First-principles data

crystal	symmetry	case	theory	result
Mg3ZnSe3Te	Pm, #6	constrained to the Cd3ZnSe3Te lattice	DFT (r2SCAN)	avg. NN distance r_NN 2.592 Å; average Mg-site bond length (4 nearest neighbors) 2.674 Å
Al4P2AsSb	Amm2, #38	biaxially strained by +1.5% in the (001) plane, cell otherwise fixed	DFT (r2SCAN)	avg. NN distance r_NN 2.454 Å; min. P–1NN distance 2.402 Å; first-shell P bond distance (max.) 2.472 Å